Simulation summary

rev-vdW-DF2//r2SCAN+rVV10 gives the reaction [C8H17S]* + Ru(EtCp)2 → EtCp* + [C8H17S]Ru(EtCp) (Ru(EtCp)2 = bis(ethylcyclopentadienyl)ruthenium) at a full inhibitor layer of 1-octanethiol (bound by OctSH → C8H17S* + ½ H2; 5.6 per nm²) on pristine TiN(100) (slab cell with a surface area of 1.78 nm²) (remark: not checked against measurements; from a constrained structure, not a true saddle) an energy of the transition state with respect to the separated reactants of 13.03 eV.
ωB97M-V//r2SCAN+rVV10 gives the reaction O-H* + ZrCp(NMe2)3 → O-Zr(C5H5)(NMe2)2* + HNMe2 (ZrCp(NMe2)3 = (cyclopentadienyl)tris(dimethylamido)zirconium) at a full inhibitor layer of (dimethylamino)trimethylsilane (bound by SiMe3(NMe2) + H* → SiC3H9* + C2H7N; 2.8 per nm²), less one molecule per cell, on amorphous SiO2 with 4.1 OH/nm² (slab cell with a surface area of 1.45 nm²) (remark: not checked against measurements; an unconfirmed saddle; one patch of a glass that a learned potential made; the slab has a lower form) an energy of the transition state with respect to the separated reactants of -0.68 eV and a transition-state energy relative to the adsorbed state of 0.15 eV.
HSE06-D3(BJ)//r2SCAN+rVV10 gives the reaction [C3H7O]* + HfCl4 → Cl* + [C3H7O]HfCl3 at a full inhibitor layer of isopropanol (bound by iPrOH + OH* → C3H7O* + H2O; 5.0 per nm²) on amorphous HfO2 with 6.7 OH/nm² (slab cell with a surface area of 1.19 nm²) (remark: not checked against measurements; one patch of a glass that a learned potential made; other bonds change too; the top may be a constrained point on the way into the layer) an energy of the transition state with respect to the separated reactants of 0.27 eV.
optB88-vdW//r2SCAN+rVV10 gives the reaction [C4H9S]* + SiH(NMe2)3 → NMe2* + [C4H9S]SiH(NMe2)2 (SiH(NMe2)3 = tris(dimethylamino)silane) at a full inhibitor layer of butanethiol (bound by BuSH → C4H9S* + ½ H2; 6.1 per nm²) on clean W(110) surface (slab cell with a surface area of 1.48 nm²) (remark: not checked against measurements; from a constrained structure, not a true saddle) an energy of the transition state with respect to the separated reactants of 9.47 eV and a transition-state energy relative to the adsorbed state of 10.11 eV.